DFT results

Formula & Symmetry & Case & Method & Remark & Result \\
\hline
C dangling bond (backed by three Si, a C adatom over a second-layer C) near the interface of SiO2 on the polar faces of 4H-SiC & - & 0.5 Å into the amorphous SiO2 from interface 1, the Si face, (0001), of 4H-SiC against SiO2, total charge 0, reaction: C• + H2 → C-H + H & HISS & one path at one site in one model; the released atom ends up bonded, not free; the same calculation in HSE06 missed its lab check & EIS − E(DB⁰) − E(H2, gas) 0.07 eV; relative energy of the transition state (zero: separated neutral dangling bond and H2 gas molecule) 0.71 eV; FS energy referenced to the separated reactants, neutral dangling bond and gas-phase H2 -2.32 eV; reaction energy from isolated reactants to isolated products -0.17 eV \\
interstitial O at the asymmetric 77° grain boundary (9 -5 -4 -3)/(-3 8 -5 -7) in hcp Ru & - & site ranked 1 of 116 from the most stable by a learned potential, 1.09 solute atoms per nm² & r²SCAN & not checked against measurements & E_seg relative to the most stable site in bulk Ru (negative if bound) -2.23 eV \\
reactant complex of the gas-phase reaction Hf(N(CH3)2)3Cp + HOSiH2OSiH2OH → Hf(OSiH2OSiH2OH)(N(CH3)2)2Cp + HN(CH3)2 & - & singlet; second reactant: a molecular model of a pair of neighbouring silanols; surface modeled: silica & r2SCAN-D4//ωB97X-D3(BJ) & not checked against measurements & enthalpy minus the summed enthalpies of the isolated reactants, all at 298 K -61.2 kJ/mol \\
MoCp2 adsorbed on Mo/Si-terminated tetragonal MoSi2(110) & - & - & rev-vdW-DF2 & - & shortest Mo–Si bond length between adsorbate and surface 2.47 Å; minimum Mo(ads)-Mo(surf) bond distance 3.07 Å; shortest C–Mo bond length between adsorbate and surface 2.35 Å; shortest H–Mo bond length between adsorbate and surface 1.92 Å; longest Mo-C bond length in the adsorbate 2.52 Å; length of the longest C-C bond within the adsorbed species 1.45 Å \\
loss of one O atom from adsorbed MoOI2 to the Mo(111) surface, leaving MoI2* and O* & - & - & harmonic transition-state theory on optB88-vdW//rev-vdW-DF2 & the same calculation in rev-vdW-DF2 missed its lab check on barriers & log10 of the reverse rate constant in s⁻¹ at 300 °C, per site at unit coverages 7.8 \\
first intermediate (INT1) of the Si(GeH3)(OH)2-GeH3 + HF2⁻ reaction in water (Si–Ge bond cleavage, cluster model of SiGe) & - & no further explicit waters, etchant at 1 mol/L, associative path; at this point: adduct & B3LYP-D4/C-PCM & - & internuclear distance of the scissile Si–Ge bond to the leaving group 2.407 Å; Si-F bond length (entering group) 1.782 Å; ∠(new ligand–central atom–leaving group) 89 deg \\
wurtzite AlN doped with 16.7% Sc on the cation sites, with the dopants aligned in continuous columns along the c axis & - & mechanically free, Al40Sc8N48 cell, lowest of the unconstrained pathways found for reversing the polarization of 48 formula units & LDA & not checked against measurements & polarisation switching barrier 81.2 meV per formula unit \\
W & Im-3m & O migration by the interstitial mechanism, under 1 bar each of H2O and H2, as if the solution stayed dilute and no compound formed & r2SCAN+rVV10 + harmonic transition-state theory on rescaled r2SCAN geometries and vibrations & the same calculation in r2SCAN missed its lab check on diffusivities & log₁₀[Φ/(atoms m⁻¹ s⁻¹)] at 100 °C -23.8; log₁₀[Φ/(atoms m⁻¹ s⁻¹)] at 400 °C -4.2; log₁₀[Φ/(atoms m⁻¹ s⁻¹)] at 800 °C 5.1 \\